compound & space group & functional & result \\
\hline
KYGeS3 & P21/m & r2SCAN+rVV10 & m$_{e}$* 0.51 m_0 \\
tetragonal BaRuSn$_{3}$ & I4mm, #107 & r2SCAN meta-GGA & B$_{0}$ 66 GPa \\
rhombohedral Fr$_{3}$Co$_{2}$Cl$_{8}$ & R-3m, #166 & r2SCAN+U+rVV10 & size of the spin moment per cobalt atom with spin-orbit interaction included 2.72 Bohr magnetons \\
orthorhombic TaRhPd & Cmcm, #63 & r2SCAN meta-GGA & formation energy -0.5 eV per atom \\